Formula & Space group & Method & Result \\
\hline
Pd$_4$Li$_3$Ge & I4/mmm & r2SCAN meta-GGA & E$_f$ -0.5 eV atom⁻¹ \\
orthorhombic Ba$_2$SiP$_4$ & - & HSE06 hybrid DFT & computed energy band gap 1.8 eV \\
AgYGe$_2$ & P2$_1$/m & r2SCAN meta-GGA & volume 20 A^3/atom \\
LiH4IO6·H2O & P-1 & r²SCAN+rVV10 & ⟨V$_{Bader}$⟩(Li) 3.0 Å^3; ⟨V$_{Bader}$⟩(H) 1.6 Å^3; ⟨V$_{Bader}$⟩(I) 8.5 Å^3; ⟨V$_{Bader}$⟩(O) 15.7 Å^3 \\
V$_3$O$_2$F$_6$ & P$\bar{1}$ & r²SCAN+U & average Bader charge of V 2.17 e; average Bader charge of O -1.13 e; average Bader charge of F -0.71 e \\
CrLi$_3$Na$_3$Br$_8$ & C2/m & r²SCAN+U+rVV10 shifted to the HSE06 gap & long-wavelength limit of the optical refractive index n$_∞$ 1.75; clamped-ion dielectric permittivity ε(∞) 3.05; n(589 nm) 1.78; zero-frequency electronic birefringence Δn(0) 0.024; 589 nm birefringence 0.023; ν$_d$ 22 \\
MgZnBr4 & C2/m & r²SCAN+rVV10 shifted to the HSE06 gap & direct absorption onset at α = 1 μm⁻¹ 4.76 eV; computed onset energy in excess of the band gap E$_g$ 0.12 eV; direct absorption onset at α = 10 μm⁻¹ 5.38 eV; direct optical absorption coefficient α at λ = 589 nm 0.00 per μm; η$_{max}$ of an ideal 0.5 μm thick solar cell (direct transitions only) 0.0 % \\
C16H13N3S2 & P21 & r²SCAN+rVV10 & electron band mass 4.90 mₑ \\
RuTlKCl$_6$ & C2 & r²SCAN+rVV10 & occupied Ru 4d band center relative to the valence band maximum -3.36 eV; Cl 3p electron count per atom (filled states) 5.4; occupied Cl 3p band center relative to the valence band maximum -2.78 eV \\
Rh$_3$CoY$_4$ & P4/mmm & r2SCAN meta-GGA & ρλ figure of merit along the worst transport axis 26.1 ×10⁻¹⁶ Ω m²; current spin polarisation P 31 % \\
ZrZn2Ga & P4/mmm & r2SCAN meta-GGA & ε$_2$^inter(0.5 eV) 19; ε$_2$^inter(0.75 eV) 19; ε$_2$^inter(1 eV) 19; ε$_2$^inter(1.25 eV) 18; ε$_2$^inter(1.5 eV) 15; ε$_2$^inter(2 eV) 12 \\
SrPbO$_2$H$_2$Br$_2$ & Cm & r²SCAN shifted to the HSE06 gap & long-wavelength limit of the optical refractive index n$_∞$ 1.94; clamped-ion dielectric permittivity ε(∞) 3.75; n(589 nm) 1.99; zero-frequency electronic birefringence Δn(0) 0.095; 589 nm birefringence 0.115; ν$_d$ 23 \\